Calculated properties

1. LiMg4Os2H13 (P6_3/mmc, hexagonal), antisite Mg on the Li sublattice (Mg(Li)): r²SCAN with HSE06 band edges (remark: further charges may be stable) number of singly occupied orbitals in the +1 charge state 0.00, number of singly occupied orbitals in the 0 charge state 1